Computed values

Crystal  Symmetry  Case  Functional  Result
α-AgGaO2  R-3m  +6.75% shear strain between [1-100] and [11-20]  r2SCAN  total energy per atom referenced to zero strain 14.27 meV per atom; σ_shear 5.587 GPa
orthorhombic ordered Mg0.5Hg0.5S  No. 26  -  HSE06  theoretical band gap E_g 2.20 eV